compound	method	result
Al(CH3CH(CH2)CH3)3Cl adsorbed on Al/Ni-terminated NiAl(110)	rev-vdW-DF2	minimum adsorbate–surface C–Al distance 2.12 angstrom; minimum adsorbate–surface Cl–Al distance 2.52 angstrom; longest Al-C bond length in the adsorbate 2.42 angstrom; longest intra-adsorbate C-C bond length 1.55 angstrom; intramolecular Al–Cl bond length of the adsorbed species 2.27 angstrom
C2H2 on Al-terminated θ-CuAl2(001)	rev-vdW-DF2	minimum adsorbate–surface C–Al distance 2.00 angstrom; intramolecular C–H bond length of the adsorbed species 1.10 angstrom; r(C–C) within the adsorbate 1.40 angstrom